Computed values

bare TiN(100), C atom (in C2H6N; bonded to 3 H and N; one of 2 alike) of the adsorbed product of the step Hf(NMe2)4 → Hf(NMe2)3* + NMe2*, coverage 0.86 per nm² / r2SCAN ΔSCF on r2SCAN+rVV10 geometries (remark: not checked against measurements; the program warned about the relaxation's electronic state; the product may have lower forms) / initial-state part of the C 1s shift (relative to C bonded to 3 H and N in gaseous Hf(NMe2)4, a mean over 8 such atoms, after adding the adsorbate-free surface's work function): -0.04 eV
Ru(0001) with one fcc-bound H atom per top-layer Ru atom, C atom (in C9H24NO3Si, which has no bond to the surface; bonded to 2 H, O and C; 3.9 Å above the adsorbate-free surface's top heavy atom) of reacted (3-aminopropyl)triethoxysilane (turned into C9H24NO3Si (with H from the slab, with no bond to the surface)), coverage 0.63 per nm² / r2SCAN ΔSCF on r2SCAN+rVV10 geometries (remark: not checked against measurements; other products may be lower) / initial-state part of the C 1s shift (relative to C bonded to 2 H, O and C in gaseous APTES, after adding the adsorbate-free surface's work function): 1.29 eV
hexagonal La2O3(0001) hydroxylated to 10.0 OH groups/nm², C atom (in C6H16N2Zr; bonded to 3 H and C; one of 2 alike) of the adsorbed product of the step O-H* + O-Zr(NEtMe)3* → (O)2Zr(NEtMe)2* + HNEtMe (earlier: Zr(NEtMe)4 binds at O-H and loses NEtMe as HNEtMe), coverage 0.83 per nm² / r2SCAN ΔSCF on r2SCAN+rVV10 geometries (remark: not checked against measurements; one of several forms of this termination; the surface is metastable, as it has a lower form; the product may have lower forms) / initial-state part of the C 1s shift (relative to C bonded to 3 H and C in gaseous Zr(NEtMe)4): -0.67 eV
low-cristobalite SiO2 (101) facet terminated by single silanols at 4.9/nm², C atom (in C6H13O3V; bonded to 3 H and C; C-C 1.49 Å; one of 2 alike) of the adsorbed product of the step O-VO(OiPr)2* + H → O-VO(OiPr)(OCMe2)* + H2 (earlier: VO(OiPr)3 binds at O-H and loses OiPr as iPrOH), coverage 0.61 per nm² / r2SCAN ΔSCF on r2SCAN+rVV10 geometries (remark: not checked against measurements; the product may have lower forms) / initial-state part of the C 1s shift (relative to C bonded to 3 H and C in gaseous VO(OiPr)3): 1.17 eV